Computed values

[HSE06+D3] AsNS2F6 [No. 12], under 8 GPa pressure: calculated smallest direct gap = 2.692 eV
[PBEsol] CsIn4I5 (cesium indium iodide) [No. 166]: formation energy = -0.76 eV/atom